Calculated properties

Within r²SCAN, PdPtTe$_{2}$ [R3m] is found to have a DOS within ~0.4 eV of E$_{F}$ of 0.466 states/eV per atom.
Within LAK, a neutral hydrogen interstitial in LuH$_{2}$ [I4/mmm] ((001)-oriented, in-plane biaxial strain of -2%, supercell size 24 atoms) is found to have a DOS within ~0.4 eV of E$_{F}$ of 0.156 states/eV per atom.
HfTi$_{2}$N$_{3}$ [P2/m] was studied in r²SCAN, where its DOS within ~0.4 eV of E$_{F}$ equals 0.399 states/eV per atom.
In substituting for Si (next to 2 Hf, 6 Si and 4 Ti) in HfTi3Si8 [Amm2] (4.17% In) was studied in LDA, where its DOS within ~0.4 eV of E$_{F}$ equals 0.294 states/eV per atom.
Within PBE, a neutral B interstitial in TaNbC2 [P-6m2] (48-atom cell) is found to have a DOS within ~0.4 eV of E$_{F}$ of 0.352 states/eV per atom.
A neutral Sb-on-Au antisite (next to 9 Au and 3 Sb) in Au5Sb [R32] (24-atom cell) was studied in PBE+D3(BJ) (remark: doubtful), where its DOS within ~0.4 eV of E$_{F}$ equals 0.319 states/eV per atom.
Within LDA (VWN), bct Sn [I4/mmm] is found to have a DOS within ~0.4 eV of E$_{F}$ of 0.532 states/eV per atom.
Within PBE, TiMoN [P3m1] is found to have a DOS within ~0.4 eV of E$_{F}$ of 0.459 states/eV per atom.